Crystal; Space group; Case; measured; Functional; Remark; Result
LuRu3B; Pm-3m; on the lattice of HfRu3B; -; MS2; -; density of states N(E) averaged over approximately EF ± 0.2 eV 1.101 states/eV per atom
CdRhNiSn; F-43m; -; -; DFT (r2SCAN); -; "density of states N(E) averaged over approximately EF ± 0.2 eV 0.631 states/eV per atom; avg. Fermi velocity vF 5.409 10⁵ m/s"
Ti3Cu4Ga2; P-62m; -; -; DFT (PBEsol); -; "density of states N(E) averaged over approximately EF ± 0.2 eV 0.668 states/eV per atom; GH 53.64 GPa; Young's modulus (Voigt–Reuss–Hill average) 143.3 GPa; elastic modulus C11 223.1 GPa; elastic modulus C12 81.96 GPa; elastic modulus C13 135.9 GPa"
Heusler-type trimanganese silicide; -; ε = -3.6% along [001], all other strain components zero; unstrained Mn3Si (Heusler type, Fm-3m): ordered moment = 2 μB (for Mn, Mn I site, approximate); rVV10; doubtful; "density of states N(E) averaged over approximately EF ± 0.2 eV 0.995 states/eV per atom; avg. Fermi velocity vF 1.718 10⁵ m/s; degree of spin polarisation around EF 73.93 %; maximum site-projected spin moment 2.200 μB; axial stress under uniaxial loading (tensile positive) -11.79 GPa"
W2NbSb; P42/mmc; -; -; DFT (PBEsol); -; "density of states N(E) averaged over approximately EF ± 0.2 eV 0.526 states/eV per atom; GH 108.1 GPa; Young's modulus (Voigt–Reuss–Hill average) 281.4 GPa; elastic modulus C11 441.9 GPa; elastic modulus C12 134.7 GPa; elastic modulus C13 149.4 GPa"
TaNbZn2; P4/mmm; -; -; MS0; -; density of states N(E) averaged over approximately EF ± 0.2 eV 0.413 states/eV per atom
ZrPd5; Cmmm; -; -; PBEsol+SOC; -; density of states N(E) averaged over approximately EF ± 0.2 eV 0.440 states/eV per atom
CaLaCeZn; I4/mmm; -; -; PBEsol+U; -; "density of states N(E) averaged over approximately EF ± 0.2 eV 3.181 states/eV per atom; degree of spin polarisation around EF 58.52 %; maximum site-projected spin moment 0.792 μB"
ZrMnPt; P4/nmm; -; -; DFT (r2SCAN); not the ground state; "density of states N(E) averaged over approximately EF ± 0.2 eV 0.578 states/eV per atom; degree of spin polarisation around EF -33.99 %; maximum site-projected spin moment 4.248 μB"
CoZnSi; P21/m; at the lattice parameters of CoAlSi; -; DFT (PBEsol); -; "density of states N(E) averaged over approximately EF ± 0.2 eV 0.446 states/eV per atom; polarization-averaged intraband plasma energy 3.789 eV; product of resistivity and electron mean free path, averaged over directions 14.94 10⁻¹⁶ Ω m²"
TiAlSi; Cmcm; at the lattice parameters of TiGaSi; -; HSE12; -; density of states N(E) averaged over approximately EF ± 0.2 eV 0.280 states/eV per atom
HfTi3C4; Cmmm; at the lattice parameters of NbTi3C4; -; DFT (r2SCAN); -; density of states N(E) averaged over approximately EF ± 0.2 eV 0.127 states/eV per atom
HfGe2; Cmcm; +2% uniaxial strain along [001]; -; mTASK; -; density of states N(E) averaged over approximately EF ± 0.2 eV 0.225 states/eV per atom
TiPdPt; P63/mmc; -; -; r2SCAN+rVV10; -; density of states N(E) averaged over approximately EF ± 0.2 eV 0.723 states/eV per atom
ScPtPdIn; F-43m; -1.2% biaxial strain parallel to (111); -; DFT (PBEsol); -; "density of states N(E) averaged over approximately EF ± 0.2 eV 0.468 states/eV per atom; avg. Fermi velocity vF 6.642 10⁵ m/s; E_strained − E_unstrained 4.258 meV per atom; mean in-plane stress σ∥ (positive = tensile) -3.375 GPa"
BiIn3Te6; R3m; -; -; rVV10; -; density of states N(E) averaged over approximately EF ± 0.2 eV 0.306 states/eV per atom
VRuIrPt; Pmmm; -; -; DFT (PBEsol); -; "density of states N(E) averaged over approximately EF ± 0.2 eV 0.545 states/eV per atom; avg. Fermi velocity vF 4.756 10⁵ m/s; GH 209.1 GPa; Young's modulus (Voigt–Reuss–Hill average) 515.7 GPa; Poisson's ratio (Voigt–Reuss–Hill average) 0.233; aggregate compressional wave velocity VP 6.060 km s⁻¹"
LaNiAl; C2/m; -; -; vdW-DF2; -; density of states N(E) averaged over approximately EF ± 0.2 eV 0.519 states/eV per atom
Nb2IrCo3; R-3m; -; -; DFT (PBEsol); -; "density of states N(E) averaged over approximately EF ± 0.2 eV 1.542 states/eV per atom; GH 129.7 GPa; Young's modulus (Voigt–Reuss–Hill average) 336.1 GPa; elastic modulus C11 462.5 GPa; elastic modulus C12 177.5 GPa; elastic modulus C13 187.1 GPa"
Hf2Zn; I4/mmm; -; -; TPSS; -; "density of states N(E) averaged over approximately EF ± 0.2 eV 0.731 states/eV per atom; avg. Fermi velocity vF 3.933 10⁵ m/s"
RbAg5; P6/mmm; -; -; DFT-LDA; doubtful; density of states N(E) averaged over approximately EF ± 0.2 eV 0.244 states/eV per atom
Ta2WCN2; Pm; -; -; DFT (PBEsol); -; "density of states N(E) averaged over approximately EF ± 0.2 eV 0.146 states/eV per atom; GH 184.3 GPa; Young's modulus (Voigt–Reuss–Hill average) 466.4 GPa; polarization-averaged intraband plasma energy 3.308 eV; product of resistivity and electron mean free path, averaged over directions 29.34 10⁻¹⁶ Ω m²; Poisson's ratio (Voigt–Reuss–Hill average) 0.265"
Mg2ZnAl; P63/mmc; -; -; DFT-LDA; -; density of states N(E) averaged over approximately EF ± 0.2 eV 0.373 states/eV per atom
ZrHfRu2; P4/mmm; at the lattice parameters of ZrTaRu2; -; hybrid DFT (HSE06); -; "density of states N(E) averaged over approximately EF ± 0.2 eV 0.176 states/eV per atom; avg. Fermi velocity vF 6.199 10⁵ m/s"
LaAuZn2; R3m; -; -; HSE12s; -; "density of states N(E) averaged over approximately EF ± 0.2 eV 0.789 states/eV per atom; avg. Fermi velocity vF 4.346 10⁵ m/s"
TiSnSe4; C2/m; +2.4% biaxial strain parallel to (100), zero out-of-plane strain; -; HSEsol+SOC; -; density of states N(E) averaged over approximately EF ± 0.2 eV 0.228 states/eV per atom
CuAl2-type Ta2Ni; -; -2% biaxial strain parallel to (100); -; DFT (r2SCAN); -; "density of states N(E) averaged over approximately EF ± 0.2 eV 0.836 states/eV per atom; E_strained − E_unstrained 14.99 meV per atom; mean in-plane stress σ∥ (positive = tensile) -7.987 GPa"
TiV2C2; R-3m; -; -; OFR2; -; density of states N(E) averaged over approximately EF ± 0.2 eV 0.343 states/eV per atom
MgPd5Se; P4/mmm; -; -; optB86b-vdW; -; density of states N(E) averaged over approximately EF ± 0.2 eV 0.306 states/eV per atom
HfTaB4; Pmmm; -; -; DFT (PBEsol); -; "density of states N(E) averaged over approximately EF ± 0.2 eV 0.229 states/eV per atom; GH 237.9 GPa; Young's modulus (Voigt–Reuss–Hill average) 560.1 GPa; polarization-averaged intraband plasma energy 6.949 eV; product of resistivity and electron mean free path, averaged over directions 9.336 10⁻¹⁶ Ω m²; Poisson's ratio (Voigt–Reuss–Hill average) 0.177"
CaMgPd2Al2; P-3m1; -; -; HISS; -; density of states N(E) averaged over approximately EF ± 0.2 eV 0.322 states/eV per atom
WRu2Ni; P4/mmm; -; -; hybrid DFT (HSE06); -; "density of states N(E) averaged over approximately EF ± 0.2 eV 0.336 states/eV per atom; avg. Fermi velocity vF 7.153 10⁵ m/s; GH 175.8 GPa; Young's modulus (Voigt–Reuss–Hill average) 447.0 GPa; elastic modulus C11 516.9 GPa; elastic modulus C12 179.1 GPa"